Computed values

DFT-PBEsol run on Ca3BN2Br3 (R32), +2% biaxial strain in the (0001) plane finished: hole effective mass (harmonic mean over directions) = 2.988 mₑ, energy relative to the unstrained structure = 2.598 meV atom⁻¹, average in-plane stress (tensile positive) = 0.909 GPa
DFT-PBEsol run on CaZrO2I2 (P4mm), at 1 GPa (remark: doubtful) finished: hole effective mass (harmonic mean over directions) = 0.674 mₑ
DFT-r2SCAN run on ordered Hf0.5Ti0.5SiO4 (Pmmm), -3% biaxial strain in the (010) plane finished: hole effective mass (harmonic mean over directions) = 2.050 mₑ, average in-plane stress (tensile positive) = -23.50 GPa
PBE+D3 run on GeSiO4 (P21), -3.6% biaxial strain in the (100) plane, other dimensions held finished: hole effective mass (harmonic mean over directions) = 2.329 mₑ, energy relative to the unstrained structure = 7.476 meV atom⁻¹, average in-plane stress (tensile positive) = -2.655 GPa
PBE+U+D4 run on Rb2AuCuO2 (C2/m) (remark: doubtful) finished: hole effective mass (harmonic mean over directions) = 0.684 mₑ
PBE+D3(BJ) run on ordered Hf0.8Zr0.2Se2 (P-3m1), +1.2% biaxial strain in the (0001) plane (remark: doubtful: the gap is so narrow that the bands may be inverted) finished: hole effective mass (harmonic mean over directions) = 0.394 mₑ
optB88-vdW run on scheelite HfGeO4, +4.5% shear strain between [100] and [001] (remark: doubtful) finished: hole effective mass (harmonic mean over directions) = 1.412 mₑ
DFT-PBEsol run on CuGaI4 (I-4), +2.25% biaxial strain in the (001) plane, other dimensions held finished: hole effective mass (harmonic mean over directions) = 0.801 mₑ, energy relative to the unstrained structure = 1.413 meV atom⁻¹, average in-plane stress (tensile positive) = 0.294 GPa